{"formula": "Mn + Ga system (two neutral atoms in free space)", "case": "lowest state identified, atoms colliding head-on, vs. initial relative kinetic energy", "xc": "scalar-relativistic PBE0", "remark": "not checked against measurements", "minimum interatomic separation R_min in a collision at 1000 eV [Å]": 0.532, "minimum interatomic separation R_min in a collision at 3000 eV [Å]": 0.3776}
{"formula": "pristine W(110)", "case": "surface W atom (bonded to 10 W, and to F of the adsorbate; level with the adsorbate-free surface's top heavy atom; one of 4 alike) beside the adsorbed product of the step MoF6 → MoF5* + F*, 0.88 nm⁻² coverage", "xc": "r2SCAN ΔSCF on r2SCAN+rVV10 geometries", "remark": "its lab check passed, but had no case like this; the product may have lower forms", "binding energy of the W 4f7/2 photoemission line (zero at the Fermi level, calibrated using one measured line) [eV]": 31.42, "W 4f7/2 core-level shift with respect to the substrate line [eV]": 0.03, "initial-state component of the W 4f7/2 binding energy shift with respect to the substrate line [eV]": 0.22, "screening component of the substrate-referenced tungsten 4f7/2 binding-energy shift [eV]": -0.19}
{"formula": "Hf(0001)/w-GaN(0001)/Hf(0001) junction in short circuit", "case": "8 cation planes thick, hcp Hf strained to fit the film, single domain", "xc": "RPBE on r2SCAN+rVV10 geometries", "remark": "not checked against measurements; an interface reacted", "out-of-plane internal field E_int in the film (positive if parallel to the polarization) [MV/cm]": 6.5}
{"formula": "Ag", "sg": "Fm3̄m, cubic", "case": "interstitial B (Bᵢ)", "xc": "DFT-PBEsol", "remark": "not checked against measurements", "ΔEf relative to the most stable B site [eV]": 0.00}
{"formula": "Hf₀.₅Zr₀.₅O₂ (polar orthorhombic Pca2₁) doped with Zn on 3.12% of the cation sublattice and charge-balanced by vacancies on 1.56% of O sites", "case": "(111) thin film under 0% epitaxial strain, equal biaxial, one Zr₁₆Hf₁₅ZnO₆₃ SQS supercell, single-domain, Cartesian 1 along the longest lattice vector of the polar cell, 3 along +P with fluorite as the zero of polarization", "xc": "DFT (LDA)", "remark": "not checked against measurements", "elastic stiffness coefficient c11 (Voigt notation) [GPa]": 385, "elastic stiffness coefficient c22 (Voigt notation) [GPa]": 387, "elastic stiffness coefficient c33 (Voigt notation) [GPa]": 381, "elastic stiffness coefficient c23 (Voigt notation) [GPa]": 133, "elastic stiffness coefficient c13 (Voigt notation) [GPa]": 126, "elastic stiffness coefficient c12 (Voigt notation) [GPa]": 155}
{"formula": "3C-SiC (F-43m) with Al on 6.25% of the C sites (3.0×10²¹ cm⁻³)", "case": "periodic array of neutral dopants, at the undoped r2SCAN lattice, no spin-orbit coupling", "xc": "DFT (r2SCAN)", "remark": "not checked against measurements; its carriers are neither clearly free nor bound; the valence band edge is ill-defined", "energy of the lowest majority-spin VBM-derived level relative to the undoped VBM [eV]": -0.561, "majority-spin spectral weight of the lowest VBM sublevel [%]": 61, "shift of the second-lowest majority-spin VBM-derived level upon doping [eV]": 1.391, "majority-spin spectral weight of the second-lowest VBM sublevel [%]": 32}
{"formula": "gaseous GeF4(py)", "case": "name: tetrafluoro(pyridine)germanium", "xc": "binary-encounter-Bethe (BEB) theory on Hartree-Fock orbitals with an ωB97M-V threshold", "remark": "not checked against measurements", "total ionization cross section at an incident electron energy of 100 eV [Å²]": 16.2, "total ionization cross section at an incident electron energy of 200 eV [Å²]": 14.1, "total ionization cross section at an incident electron energy of 500 eV [Å²]": 8.94, "total ionization cross section at an incident electron energy of 1000 eV [Å²]": 5.59}
{"formula": "Ge:Sb (Fd-3m, [Sb] = 2.0×10²⁰ cm⁻³, 0.463% of Ge sites)", "case": "regularly spaced neutral dopants, constrained to the pristine r2SCAN cell, no SO coupling, CBM assigned to the L point", "xc": "DFT (r2SCAN)", "remark": "not checked against measurements", "dopant-induced VB edge shift (host-core reference) [eV]": -0.017, "spectral weight retained by the valence band edge [%]": 100, "projection of the VBM state onto Sb [%]": 0.6, "ΔE_CBM (doped minus undoped, host cores aligned) [eV]": -0.020, "remaining spectral weight at the bottom of the conduction band [%]": 100, "percentage contribution of antimony to the conduction band minimum (CBM) [%]": 0.9}